hybrid DFT (HSE06) predicts that the (0 1 0) face of AlTiW2O8 (P-1) (terminated by 2 O, with AlTiO2 beneath, from the bulk band edges) has an EA of 3.26 eV.
DFT (r2SCAN) predicts that the (1 1 1) face of PrNi4Cd (F-43m) (terminated by a half-occupied layer of Cd, with Ni beneath) has a work function φ of 3.82 eV.
r2SCAN+rVV10 gives the (1 0 1) face of KPb2Br5 (I4/mcm) (terminated by a half-occupied layer of Br, with Br and Pb beneath) an outward relaxation of surface Br atoms relative to the slab center of 0.06 Å.
DFT (r2SCAN) gives the point defect V_Si^{0} in hexagonal NbSi2 (μ_Si at the Si-rich limit) a formation enthalpy of 2.47 eV.
r2SCAN+rVV10 predicts that the (210) surface of Po (Pm-3m) (ending in half a plane of Po over Po) has a direction-averaged surface stress (tensile positive) of 0.6 N/m.
DFT (r2SCAN) predicts that the point defect V_Pd^{0} in Pd5Ga3 (Pbam) (Pd-rich environment, lattice site 4h, frac. coords 0.19 0.6 0.5) has a formation energy before relaxation of 1.49 eV and a total magnetic moment change ΔM of 0.0 μ_B.
r2SCAN+rVV10 with HSE06 band edges gives interstitial Nd in KNdS2 (R-3m) (remark: further charges may be stable) a number of unpaired non-4f electrons (q = +3) of 0.00 and a number of unpaired non-4f electrons (q = +2) of 1.
DFT (r2SCAN) predicts that the (0 0 1) face of VCoSi (Pnma) (V-terminated, with Si beneath, from the bulk band edges) has an EA of 3.84 eV.
r2SCAN+rVV10 gives the (0 1 0) face of CuZn(OH)3Cl (P21/m) (terminated by a half-occupied layer of H, with a half-occupied layer of O, a half-occupied layer of Cu, a half-occupied layer of O, a half-occupied layer of H and ZnOHCl beneath) a sphere-integrated magnetic moment of the topmost copper atoms of 0.62 μ_B.
DFT (r2SCAN) predicts that the (1 0 0) face of half-Heusler TiPtSn (terminated by a half-occupied layer of Pt, with TiSn beneath) has an outward relaxation of surface Pt atoms relative to the slab center of -0.35 Å.
r2SCAN+rVV10 with HSE06 band edges gives the point defect H_i in BaAs2 (Pc) (at the defect's most favorable μ limit) (remark: further charges may be stable) a formation energy at the VBM for charge state +1 of 0.74 eV and a formation energy at the VBM for charge state -1 of 2.22 eV.
hybrid DFT (HSE06) gives a nearest-neighbor Be_Ga–Li_Ga pair in GaN (remark: the host may rearrange around Be_Ga–Li_Ga(+1)) an Eb (positive = bound) for Fermi energy at the valence band edge of 1.27 eV.